- CaMg₅Se₆ in C2/m, monoclinic, holes: r2SCAN with spin–orbit coupling Seebeck coefficient at 900 K (doping 1e+18 per cm³) 700 μV/K, Seebeck coefficient at 900 K (doping 1e+19 per cm³) 502 μV/K, Seebeck coefficient at 900 K (doping 1e+20 per cm³) 307 μV/K, Seebeck coefficient at 900 K (doping 1e+21 per cm³) 138 μV/K
- Ca5(PO4)3F in P63/m: DFT (r2SCAN) calculated least direct gap 6.45 eV
- TlLuTe2 in R-3m, holes: HSE06 with spin–orbit coupling Seebeck coefficient at 600 K (doping 1e+18 per cm³) 368 μV/K, Seebeck coefficient at 600 K (doping 1e+19 per cm³) 183 μV/K, Seebeck coefficient at 600 K (doping 1e+20 per cm³) 61 μV/K
- ZnSnAs₂ in P-4m2, tetragonal, free carriers (electrons): HSE06 with spin–orbit coupling Seebeck coefficient at 900 K (doping 1e+18 per cm³) -288 μV/K, Seebeck coefficient at 900 K (doping 1e+19 per cm³) -250 μV/K, Seebeck coefficient at 900 K (doping 1e+20 per cm³) -117 μV/K
- Na₄FeO₃ in Cc, monoclinic: r2SCAN+U and HSE06 (remark: signs depend on the cell's orientation) piezoelectric strain coefficient (d31) -0.6 pC/N, piezoelectric strain coefficient (d32) 0.7 pC/N, piezoelectric strain coefficient (d33) 2.4 pC/N, piezoelectric strain coefficient (d35) -5.4 pC/N
- CuInHfSeS₂ in Cmcm, orthorhombic: DFT (r2SCAN) (remark: has imaginary modes) most imaginary phonon frequency -15 cm-1, highest phonon frequency 310 cm-1
- HgCd₂Te₃ in Cmc2₁, orthorhombic: r2SCAN with spin–orbit coupling (remark: The undoped crystal's own electrons and holes change the coefficient by 10 μV/K or more up to 10¹⁸ per cm³ at 600 K and up to 10¹⁹ at 900 K, and the second set's often at heavier doping and lower temperature too. Those values, of which some even have their sign reversed, hang on the gap, and on giving electrons and holes the same relaxation time. r2SCAN usually makes a gap too narrow. HSE06 gives these bands a gap of 0.76 eV) undoped conductivity over relaxation time (c, 300 K) 0.00018 ×10¹⁸ per Ω m s, undoped conductivity over relaxation time (c, 600 K) 0.039 ×10¹⁸ per Ω m s, undoped conductivity over relaxation time (c, 900 K) 0.29 ×10¹⁸ per Ω m s
- Cd₂OTe in I-42d, tetragonal: DFT (r2SCAN) rms displacement along one axis at 0 K (Cd) 0.046 Å, rms displacement along one axis at 0 K (O) 0.059 Å, rms displacement along one axis at 0 K (Te) 0.042 Å
- Rh2O3(III)-type In₂O₃: DFT (r2SCAN) highest phonon frequency 617 cm-1, mean phonon frequency 325 cm-1, Debye temperature of the mean phonon frequency 623 K, widest phonon gap 0 cm-1, zero point energy 60.4 meV/atom, isochoric specific heat at 298 K 0.358 J/(g K)
- wurtzite AlP in P6₃mc, hexagonal: DFT (r2SCAN) strongest infrared line 438 cm-1, strongest infrared line's intensity 652 km/mol, total infrared intensity 1025 km/mol, highest polar longitudinal frequency 498 cm-1; vs observed: AlP (F-43m): zone-centre LO phonon = 15.03 THz
- SrCr(AsO₄)₂ in C2/m, monoclinic: r2SCAN+U energy of formation -2.00 eV/atom
- chalcopyrite CuGaTe₂, Cu 2p photoelectron line, reference: copper, in space group 225: DFT (r2SCAN) binding energy from the valence band top 932.79 eV, binding energy shift 0.09 eV, initial state part of the shift -0.78 eV, screening part of the shift 0.87 eV
- Cd₂Sn₂SbP₃ in C2, monoclinic, free carriers (electrons): HSE06 with spin–orbit coupling Seebeck coefficient at 300 K (doping 1e+18 per cm³) -170 μV/K, Seebeck coefficient at 300 K (doping 1e+19 per cm³) -54 μV/K
- In₃Se₄ in R-3m, rhombohedral: DFT (r2SCAN) superconducting gap 0.30 meV, gap spread 59 %, London penetration depth 78 nm, coherence length 360 nm, Sommerfeld coefficient with phonon enhancement 3.9 mJ/(K² mol of formula units), states of both spins at Fermi level 0.14 per eV per atom
- KSmF₄ in Pnma, orthorhombic: DFT (r2SCAN) vibrational free energy (50 K) 43 meV/atom, vibrational free energy (100 K) 41 meV/atom, vibrational free energy (200 K) 28 meV/atom, vibrational free energy (298 K) 6 meV/atom, vibrational free energy (600 K) -104 meV/atom, vibrational free energy (1000 K) -308 meV/atom
- Zn4Te3Se in P-43m: HSE06 with spin–orbit coupling undoped conductivity over relaxation time (900 K) 5.8e-05 ×10¹⁸ per Ω m s